CaZnAsF in P4/nmm by r2SCAN -> hull distance 29 meV atom⁻¹, E_coh per atom 3.89 eV atom⁻¹, calculated density 4.78 g/cm^3
Th(C2O4)2·4H2O in C2/c by HSE06 -> calculated direct band gap 5.03 eV, calculated fundamental gap including spin–orbit effects 5.02 eV, calculated smallest same-k valence-to-conduction gap with SOC 5.02 eV
SrPtSi3 in I4mm by r2SCAN -> shear modulus 58.1 GPa, Young's modulus E 148 GPa, lateral contraction ratio ν 0.27, calculated density 6.59 g/cm^3, hydrostatic bulk modulus 106 GPa, universal elastic anisotropy (A_U) 0.10
DyRu2Si2 in I4/mmm by r2SCAN -> distance between the nearest ruthenium and silicon atoms 2.36 Å, distance between the nearest dysprosium and ruthenium atoms 3.16 Å